{"compound": "neptunium molybdenum oxide (NpMoO4)", "space_group": "Cmmm, No. 65", "method": "r2SCAN+U", "principal EFG component Vzz at the Mo site [×10²¹ V/m²]": 7.42, "η of the EFG at Mo": 0.93, "absolute value of eQV_zz/h at the molybdenum nucleus [MHz]": 3.95, "position of the highest-frequency peak in the molybdenum NQR spectrum [MHz]": 1.06}
{"compound": "intermetallic Sc4Ni2PdZn", "space_group": "R-3m, No. 166", "method": "r2SCAN", "principal EFG component Vzz at the Ni site [×10²¹ V/m²]": 0.39, "η of the EFG at Ni": 0.00, "absolute value of eQV_zz/h at the nickel nucleus [MHz]": 1.54, "position of the highest-frequency peak in the nickel NQR spectrum [MHz]": 0.768, "principal EFG component Vzz at the Pd site [×10²¹ V/m²]": -0.46, "η of the EFG at Pd": 0.00}
{"compound": "rubidium magnesium vanadium chloride (RbMgVCl6)", "space_group": "C2, No. 5", "method": "r2SCAN+U+rVV10", "principal EFG component Vzz at the Rb site [×10²¹ V/m²]": -3.44, "η of the EFG at Rb": 0.05, "absolute value of eQV_zz/h at the rubidium nucleus [MHz]": 11.1, "position of the highest-frequency peak in the rubidium NQR spectrum [MHz]": 5.56, "principal EFG component Vzz at the Mg site [×10²¹ V/m²]": 0.169, "η of the EFG at Mg": 0.68}
{"compound": "Rh2WO6", "space_group": "P42/mnm", "method": "r2SCAN", "principal EFG component Vzz at the Rh site [×10²¹ V/m²]": 4.19, "η of the EFG at Rh": 0.69, "principal EFG component Vzz at the W site [×10²¹ V/m²]": -4.61, "η of the EFG at W": 0.74}
{"compound": "GdTe2 (gadolinium ditelluride)", "space_group": "P4/nmm, No. 129", "method": "r2SCAN+rVV10", "principal EFG component Vzz at the Gd site [×10²¹ V/m²]": -4.84, "η of the EFG at Gd": 0.01, "absolute value of eQV_zz/h at the gadolinium nucleus [MHz]": 149, "position of the highest-frequency peak in the gadolinium NQR spectrum [MHz]": 74.3}
{"compound": "lithium cadmium indium chloride (LiCdInCl6)", "space_group": "P-31c, No. 163", "method": "r2SCAN", "principal EFG component Vzz at the In site [×10²¹ V/m²]": 0.47, "η of the EFG at In": 0.00, "absolute value of eQV_zz/h at the indium nucleus [MHz]": 8.79, "position of the highest-frequency peak in the indium NQR spectrum [MHz]": 1.47, "principal EFG component Vzz at the Cl site [×10²¹ V/m²]": 13.2, "η of the EFG at Cl": 0.74}
{"compound": "Sr2GeTe4", "space_group": "Ama2", "method": "r2SCAN+rVV10", "principal EFG component Vzz at the Ge site [×10²¹ V/m²]": 1.33, "η of the EFG at Ge": 0.76, "absolute value of eQV_zz/h at the germanium nucleus [MHz]": 6.30, "position of the highest-frequency peak in the germanium NQR spectrum [MHz]": 0.998}
{"compound": "C26H20N2O2S4", "space_group": "P-1, No. 2", "method": "r2SCAN+rVV10", "principal EFG component Vzz at the O site [×10²¹ V/m²]": -13.8, "η of the EFG at O": 0.14, "absolute value of eQV_zz/h at the oxygen nucleus [MHz]": 8.52, "position of the highest-frequency peak in the oxygen NQR spectrum [MHz]": 2.55, "principal EFG component Vzz at the N site [×10²¹ V/m²]": -6.28, "η of the EFG at N": 0.05}